a-Al$_2$O$_3$ (7.2 OH/nm²), reaction C6H6N* + H* → aniline at a full inhibitor layer of aniline (bound by aniline + OH* → C6H6N* + H2O; 4.5 per nm²), 1.11 nm² of surface per supercell by transition-state theory on r²SCAN+rVV10 (remark: this method missed its lab check on layers' densities and losses; one patch of a glass that a learned potential made; the loss may only thin the layer; the slab has a lower form) => base-10 logarithm of the per-site net rate in s⁻¹ at 150 °C, assuming no competing reactions 0.8, base-10 logarithm of the per-site net rate in s⁻¹ at 250 °C, assuming no competing reactions 4.2, base-10 logarithm of the per-site net rate in s⁻¹ at 350 °C, assuming no competing reactions 6.6, base-10 logarithm of the per-site net rate in s⁻¹ at 450 °C, assuming no competing reactions 8.2
bare copper(111), reaction Hf(OtBu)4 → C16H35HfO4* + H* (by C-H scission; Hf(OtBu)4 = tetrakis(tert-butoxo)hafnium) at a full inhibitor layer of pyridine (bound by pyridine → C5H4N* + ½ H2; 4.7 per nm²), at a gas pressure of 10 Pa, in a 1.48 nm² simulation cell by transition-state theory on r²SCAN+rVV10 (remark: not checked against measurements; a higher saddle may lie on the way; assumes that the H is carried off; the inhibitors move aside, over an unknown barrier; with estimated vibrations) => base-10 logarithm of the per-site net rate in s⁻¹ at 150 °C, assuming no competing reactions -32.1, base-10 logarithm of the per-site net rate in s⁻¹ at 250 °C, assuming no competing reactions -27.0, base-10 logarithm of the per-site net rate in s⁻¹ at 350 °C, assuming no competing reactions -23.5